Simulation summary

Crystal	Case	Functional	Remark	Result
clean Si(001)-2x1	reaction SiH3CH3(g) → SiH3* + CH3* (dissociative adsorption; the two halves go to the two atoms of one dimer) at whichever two nearby dimer atoms give the lowest path (bare Si and bare Si), 2.36 nm² supercell	transition-state theory on HSE06-D3(BJ)//r2SCAN+rVV10	r2SCAN+rVV10 missed its lab check on barriers	log10 of the rate of crossing the barrier in s⁻¹ (from the gas at 1 Torr, per free site, 400 °C) -3.1; log10 of the rate of crossing the barrier in s⁻¹ (from the gas at 1 Torr, per free site, 600 °C) -2.0; log10 of the rate of crossing the barrier in s⁻¹ (from the gas at 1 Torr, per free site, 800 °C) -1.2; log10 of the rate of crossing the barrier in s⁻¹ (from the gas at 1 Torr, per free site, 1000 °C) -0.7; log10 of the rate constant of crossing the barrier in s⁻¹ (from the adsorbed state, 400 °C) 2.5; log10 of the rate constant of crossing the barrier in s⁻¹ (from the adsorbed state, 600 °C) 4.7
hydroxylated (101) surface of α-cristobalite SiO2, 4.9 OH nm⁻², all single silanols	reaction O-Ru(EtCp)* + H2O → O-Ru(OH)* + EtCpH (co-reactant's ligand exchange; following O-H* + Ru(EtCp)(dmpd) → O-Ru(EtCp)* + Hdmpd; the grafted Ru is bonded to one O and one OH of the surface; dmpd = 2,4-dimethylpentadienyl), 1.63 nm² supercell	transition-state theory on HSE06-D3(BJ)//r2SCAN+rVV10	r2SCAN+rVV10 missed its lab check on barriers; a lower path may exist; a spin crossing wasn't calculated; the products lie above the transition state	log10 of the rate of crossing the barrier in s⁻¹ (from the gas at 1 Torr, per free site, 100 °C) -3.4; log10 of the rate of crossing the barrier in s⁻¹ (from the gas at 1 Torr, per free site, 200 °C) -2.5; log10 of the rate of crossing the barrier in s⁻¹ (from the gas at 1 Torr, per free site, 300 °C) -1.9; log10 of the rate of crossing the barrier in s⁻¹ (from the gas at 1 Torr, per free site, 400 °C) -1.5; log10 of the rate constant of crossing the barrier in s⁻¹ (from the adsorbed state, 100 °C) -3.0; log10 of the rate constant of crossing the barrier in s⁻¹ (from the adsorbed state, 200 °C) 0.1
Si(001)-(2×1)-Cl surface	reaction Ge2H6(g) + Cl* → GeH3* + GeH3Cl(g) (exchange with a surface group; the two bonds swap partners) at a surface Ge atom next to Ge, 2.36 nm² supercell	transition-state theory on HSE06-D3(BJ)//r2SCAN+rVV10	not checked against measurements	log10 of the rate of crossing the barrier in s⁻¹ (from the gas at 1 Torr, per free site, 400 °C) -12.7; log10 of the rate of crossing the barrier in s⁻¹ (from the gas at 1 Torr, per free site, 600 °C) -9.4; log10 of the rate of crossing the barrier in s⁻¹ (from the gas at 1 Torr, per free site, 800 °C) -7.3; log10 of the rate of crossing the barrier in s⁻¹ (from the gas at 1 Torr, per free site, 1000 °C) -5.9; log10 of the rate constant of crossing the barrier in s⁻¹ (from the adsorbed state, 400 °C) -4.4; log10 of the rate constant of crossing the barrier in s⁻¹ (from the adsorbed state, 600 °C) -0.9